Computed values

At the r2SCAN+rVV10 level, B1 O3 Sb1 (space group #2) shows a mean Bader charge (Sb) of 2.04 e, a mean Bader charge (B) of 2.42 e and a mean Bader charge (O) of -1.49 e.
At the r2SCAN meta-GGA level, Nb2 Ni1 Zn1 (space group #123) shows a permittivity at 633 nm (ε1) of 1.1 and a permittivity at 633 nm (ε2) of 19.
At the r2SCAN+U shifted to the HSE06 gap level, Co1 Hf1 Li4 O6 (space group #5) shows an onset of direct absorption at 1 per μm of 3.24 eV, a calculated onset above band gap of 0.11 eV, an onset of direct absorption at 10 per μm of 3.37 eV, a direct absorption at 589 nm of 0.00 per μm and an efficiency of an ideal solar cell 0.5 μm thick by direct absorption of 2.6 %.
At the r2SCAN meta-GGA level, Ba4FeGa2S6F4 (space group Pnma) shows an electron density of states mass of 6.8 m_e, an effective density of conduction states at 300 K of 4.4e+20 per cm³, a distance to the next conduction band of its spin of 0.00 eV, a distance to the conduction bottom of the other spin of 1.50 eV, a hole mass of 38 m_e and a hole density of states mass of 13 m_e.
According to r2SCAN meta-GGA, La1 Pd1 Pt2 (space group #166) has a states at the Fermi level of 0.64 per eV per atom.
According to r2SCAN meta-GGA, Hf3 Rh2 Si3 (space group #63) has an interband ε2 (3 eV) of 14 and an interband ε2 (5 eV) of 10.
At the HSE06 hybrid DFT level, Ac1 Ba2 Na1 Te4 (space group #10) shows a calculated least direct gap of 1.78 eV, a calculated band gap with spin-orbit coupling of 1.52 eV and a calculated least direct gap with spin-orbit coupling of 1.52 eV.
At the r2SCAN + spin-orbit coupling level, Cl5 Na1 Tl4 (space group #12) shows a r2SCAN gap with the coupling of 2.64 eV.
According to HSE06 hybrid DFT, Na2 O7 Ru2 (space group #12) has a calculated least direct gap of 2.28 eV.
At the r2SCAN meta-GGA level, Al2 Rh1 Y6 (space group #189) (remark: metallic, and in good metals electrons carry most of the heat) shows a bulk over shear modulus of 2.24, a longitudinal sound speed of 4.40 km/s, a transverse sound speed of 2.33 km/s, a mean sound speed of 2.60 km/s, a Debye temperature of 259 K and a minimum lattice thermal conductivity of 0.56 W/(m K).
At the r2SCAN meta-GGA level, Pt3 Rh1 Sb8 (space group #148) shows an absorption of a small sphere in water (400 to 700 nm) of 8.3 μm²/μm³ and an absorption of a small sphere in water (700 to 1350 nm) of 2.5 μm²/μm³.
At the r2SCAN+rVV10 level, C10H12Br2CuN4O2 (space group #2) shows an electrons per atom (filled shells, Cu 3d) of 9.4, a band centre from the valence band top (filled shells, Cu 3d) of -2.39 eV, an electrons per atom (filled shells, C 2p) of 2.5, a band centre from the valence band top (filled shells, C 2p) of -5.93 eV, an electrons per atom (filled shells, O 2p) of 4.1 and a band centre from the valence band top (filled shells, O 2p) of -5.12 eV.